Compound & Symmetry & Case & Theory & Work function [eV] \\
\hline
Ta2NiGe & P21/m & (010) surface, 3.6 Å film & PBEsol & 4.28 \\
PdAl & - & (110) slab, film thickness ~10 Å & rMS-RPBEl & 4.50 \\